Calculated properties

## V6CN5 (Amm2)
PET-MAD-S 1.6 (machine-learned potential) results
bulk modulus: 271 GPa